Within PBEsol, Mg2ZrN2 [P-3m1] (-1% uniaxial strain along [0001]) is found to have a DOS near EF (about ±0.2 eV) of 0.250 states/eV per atom, an energy relative to the unstrained structure of 0.880 meV atom⁻¹ and a tension-positive uniaxial stress of -2.105 GPa.
Ni8SnGe [C2/m] was studied in PBEsol (remark: doubtful), where its DOS near EF (about ±0.2 eV) equals 1.110 states/eV per atom.
TaMoIr2 [Cmmm] was studied in LDA, where its DOS near EF (about ±0.2 eV) equals 0.730 states/eV per atom and its mean Fermi velocity ⟨vF⟩ equals 5.487 10⁵ m/s.
LaPdAs [I41md] was studied in r2SCAN, where its DOS near EF (about ±0.2 eV) equals 0.381 states/eV per atom.
Within rev-vdW-DF2, PtIr2Cu [P4/mmm] (remark: doubtful) is found to have a DOS near EF (about ±0.2 eV) of 1.247 states/eV per atom and a mean Fermi velocity ⟨vF⟩ of 3.462 10⁵ m/s.
TiNb2Si2 [P4/mbm] was studied in HSE06, where its DOS near EF (about ±0.2 eV) equals 0.202 states/eV per atom.
NbAu2 [I4/mmm] was studied in r2SCAN, where its DOS near EF (about ±0.2 eV) equals 0.581 states/eV per atom and its mean Fermi velocity ⟨vF⟩ equals 7.179 10⁵ m/s.
Within PBEsol, Mo2IrSi3 [P4/mmm] (+3% biaxial strain in the (110) plane, other dimensions held) is found to have a DOS near EF (about ±0.2 eV) of 0.676 states/eV per atom, an energy relative to the unstrained structure of 37.54 meV atom⁻¹ and a mean biaxial stress (tension positive) of 13.73 GPa.
Within PBEsol, CuAgMnSnSe4 [I-4] is found to have a DOS near EF (about ±0.2 eV) of 0.209 states/eV per atom, a spin polarization near the Fermi level of 12.35 % and a maximum spin magnetic moment on a single atom of 4.034 Bohr magnetons.
antiperovskite Sc3AlC [Pm-3m] was studied in r2SCAN, where its DOS near EF (about ±0.2 eV) equals 0.132 states/eV per atom.
Within PBEsol, AuMnO2 [C2/m] (on the lattice of AgMnO2) is found to have a DOS near EF (about ±0.2 eV) of 0.206 states/eV per atom, a mean Fermi velocity ⟨vF⟩ of 2.428 10⁵ m/s, a spin polarization near the Fermi level of 7.12 % and a maximum spin magnetic moment on a single atom of 3.310 Bohr magnetons.
Within LDA, Ta3Ru [Immm] is found to have a DOS near EF (about ±0.2 eV) of 0.543 states/eV per atom and a mean Fermi velocity ⟨vF⟩ of 5.267 10⁵ m/s.
SrAgO2 [P4/mmm] (+1.6% uniaxial strain along [001]) was studied in r2SCAN, where its DOS near EF (about ±0.2 eV) equals 0.150 states/eV per atom, its energy relative to the unstrained structure equals 1.594 meV atom⁻¹ and its tension-positive uniaxial stress equals 2.123 GPa.
Ti4C [I41/amd] was studied in SOGGA, where its DOS near EF (about ±0.2 eV) equals 1.123 states/eV per atom.
VRuPt2 [P4/mmm] (on the lattice of VFePt2) was studied in optB88-vdW, where its DOS near EF (about ±0.2 eV) equals 1.062 states/eV per atom and its mean Fermi velocity ⟨vF⟩ equals 2.941 10⁵ m/s.
Within r2SCAN, Ag5Cu3 [P4/mmm] (-1.5% uniaxial strain along [110]) is found to have a DOS near EF (about ±0.2 eV) of 0.260 states/eV per atom.
alpha-Ta2C [P-3m1] (+1.6% biaxial strain in the (11-20) plane) was studied in HSE06, where its DOS near EF (about ±0.2 eV) equals 0.199 states/eV per atom, its energy relative to the unstrained structure equals 11.14 meV atom⁻¹ and its mean biaxial stress (tension positive) equals 8.195 GPa.
Ga4AlN2As3 [R3m] (+0.5% biaxial strain in the (0001) plane) was studied in LDA, where its DOS near EF (about ±0.2 eV) equals 0.112 states/eV per atom, its energy relative to the unstrained structure equals 0.482 meV atom⁻¹ and its mean biaxial stress (tension positive) equals 0.894 GPa.
HfNbRuZn [I4/mmm] (+2.25% shear strain between [001] and [110]) was studied in WC, where its DOS near EF (about ±0.2 eV) equals 0.804 states/eV per atom.
Be5Hf [P6/mmm] was studied in MS2, where its DOS near EF (about ±0.2 eV) equals 0.241 states/eV per atom.
TaWPt6 [P-6m2] was studied in HSE06, where its DOS near EF (about ±0.2 eV) equals 0.288 states/eV per atom.
CoMoN2 [P63/mmc] (on the lattice of CdMoN2) was studied in AM05, where its DOS near EF (about ±0.2 eV) equals 0.799 states/eV per atom, its spin polarization near the Fermi level equals -86.73 % and its maximum spin magnetic moment on a single atom equals 2.374 Bohr magnetons.
Mo2SiP [P4mm] was studied in AM05, where its DOS near EF (about ±0.2 eV) equals 0.370 states/eV per atom and its mean Fermi velocity ⟨vF⟩ equals 5.037 10⁵ m/s.
Within HSE06, BaCu2Sb2 [P4/nmm] is found to have a DOS near EF (about ±0.2 eV) of 0.289 states/eV per atom.